Computed values

Br added to a Ga dangling bond backed by two As and one O, near the interface between Al2O3 and the cation-terminated (001) face of In0.5Ga0.5As, 0.4 Å into the In0.5Ga0.5As from interface 1, the upper cation-terminated (001) face of In0.5Ga0.5As against Al2O3 | HISS (remark: one site in one model; the site was built around H, so may be tight; a lower structure may be missing; not checked against measurements) | binding energy (positive if bound) relative to a free Br atom (charge 0 before and after): 3.42 eV | binding energy (positive if bound) relative to a free Br atom (Fermi level at the VBM of In0.5Ga0.5As): 2.41 eV | binding energy (positive if bound) relative to a free Br atom (Fermi level at mid-gap of In0.5Ga0.5As): 2.83 eV | binding energy (positive if bound) relative to a free Br atom (Fermi level at the CBM of In0.5Ga0.5As): 3.25 eV